Calculated properties

[DFT-PBEsol] ordered W₀.₅Mo₀.₅N (P3m1, No. 156) (remark: doubtful): avg. Fermi velocity v_F = 3.684 10⁵ m/s
[DFT-PBE] orthorhombic copper diselenide, (100) surface, 10.1 Å thick: surface energy = 0.37 J m⁻²
[PW91] Li11Mg (P-6m2), neutral Mg-on-Li antisite (site 1 of 6), 48-atom cell, Li-rich (remark: doubtful: it includes the strain energy of another functional's geometry): formation enthalpy = -0.10 eV
[DFT-PBEsol] L21 VFe₂Sn, neutral missing vanadium atom, 32-atom supercell (remark: not the ground state): DOS within ~0.4 eV of E_F = 0.844 states/eV per atom, spin polarization near E_F = 11.76 %, total spin moment per cell = 2.592 Bohr magnetons, largest on-site spin moment = 0.456 Bohr magnetons
[DFT-PBE] HfNbTi₂O₈ (Cmm2, No. 35): magnetic moment = 0.08 μ_B/atom
[revPBE+D3] ordered Mg₀.₅Cd₀.₅S (P3m1, No. 156), (112̄0) surface, 8.2 Å thick: calculated band gap = 2.56 eV
[DFT-PBE] Nb₃VN₄ (P6̄m2, No. 187): formation enthalpy = -1.13 eV per atom
[DFT (LDA)] HfPdAl (F-43m), (110) surface, 10.9 Å film (remark: doubtful: it includes the strain energy of another functional's geometry): surface energy = 1.76 J m⁻²
[r2SCAN+rVV10] ε-iron monosilicide (P2₁3, No. 198), neutral Si-on-Fe antisite, 32-atom supercell (remark: doubtful: the moment doesn't fit the electron count, so bands are partly filled on this k-mesh): total spin moment per cell = 9.848 Bohr magnetons, largest on-site spin moment = 1.269 Bohr magnetons
[DFT-r2SCAN] ordered GaTe₀.₅Se₀.₅ (R3m, No. 160) (remark: doubtful: it includes the strain energy of another functional's geometry): formation enthalpy = -0.54 eV per atom
[rSCAN] TaSe2, sheet (remark: doubtful): DOS within ~0.4 eV of E_F = 0.624 states/eV per atom
[DFT (LDA)] Fe2Ni, (10-10) film, about 10 Å thick ({211} on the underlying cubic axes), with Ru for the outermost Fe: DOS within ~0.2 eV of E_F = 1.562 states/eV per atom, spin polarization near E_F = -15.89 %, largest on-site spin moment = 2.466 Bohr magnetons
[MACE-MPA-0 (machine-learned potential)] ordered SnS₁.₂₅Se₀.₇₅ (R3m, No. 160), Al at the Sn position (next to 3 S and 3 Se), 1 of 8 replaced: substitutional energy = -0.86 eV
[PET-OMat-S (machine-learned potential)] ordered NiSi₀.₅Ge₀.₅ (Pmc2₁, No. 26): average volume per atom = 12.9 Å³ per atom
[PBE+D3(BJ)] KYF2I2 (R3m), sheet, 3 layers (remark: doubtful): electron work function = 6.43 eV
[DFT-r2SCAN] GeO₂ (germanium dioxide) (Pa3̄, No. 205), (001) surface, 9.5 Å thick: IP = 7.97 eV